GFN1-xTB (tight binding) gives ordered Ge0.25Si0.75 (R3m) (biaxially strained by +2% in the (0001) plane) an elastic strain energy of 9.105 meV per atom and an average of the two in-plane principal stresses (tension taken as positive) of 3.113 GPa.
GGA-PBEsol gives Cs4SnGeBr12 (R-3m) (shear strain of +1.12% between the [1-100] and [0001] directions) an elastic strain energy of 0.072 meV per atom and a shearing stress of 0.060 GPa.
MACE-MPA-0 (machine-learned potential) predicts that Ni3Cu3Sn2 (Amm2) (biaxially strained by -1.2% in the (100) plane) has an elastic strain energy of 2.694 meV per atom and an average of the two in-plane principal stresses (tension taken as positive) of -2.714 GPa.
optB88-vdW predicts that a sheet of Mo2Te3S (+1.2% biaxial strain in its plane) has an elastic strain energy of 3.592 meV per atom and a mean normal membrane stress (tension positive) of 1.331 N/m.